ordered CdSe$_{0.5}$S$_{0.5}$ in I-42d | HSE06+SOC | S$_{undoped}$(900 K) -697 μV/K
MgZnSn$_{2}$As$_{4}$ in I-4 | r2SCAN+SOC (remark: The undoped crystal's own electrons and holes change the coefficient by 10 μV/K or more up to 10¹⁹ per cm³ at 900 K, and the second set's often at heavier doping and lower temperature too. Those values hang on the gap, and on giving electrons and holes the same relaxation time. r2SCAN usually makes a gap too narrow. HSE06 gives these bands a gap of 0.93 eV) | intrinsic Seebeck coefficient along the a axis at 300 K -752 μV/K | intrinsic Seebeck coefficient along the a axis at 600 K -358 μV/K | intrinsic Seebeck coefficient along the a axis at 900 K -234 μV/K | S$_{c}$ (undoped, 300 K) -742 μV/K | S$_{c}$ (undoped, 600 K) -349 μV/K | S$_{c}$ (undoped, 900 K) -217 μV/K
Ag$_{2}$HgGeTe$_{2}$Se$_{2}$ in C2 | HSE06+SOC | undoped Seebeck coefficient along the best-conducting direction at 300 K -292 μV/K | undoped Seebeck coefficient along the best-conducting direction at 600 K -200 μV/K | undoped Seebeck coefficient along the best-conducting direction at 900 K -146 μV/K | Seebeck coefficient α without doping (second most conductive axis, T = 300 K) -501 μV/K | Seebeck coefficient α without doping (second most conductive axis, T = 600 K) -264 μV/K | Seebeck coefficient α without doping (second most conductive axis, T = 900 K) -181 μV/K
RbNdTe2 (rubidium neodymium telluride) in R-3m, No. 166 | hybrid DFT (HSE06) | intrinsic Seebeck coefficient along the a axis at 900 K -56 μV/K | S$_{c}$ (undoped, 900 K) -819 μV/K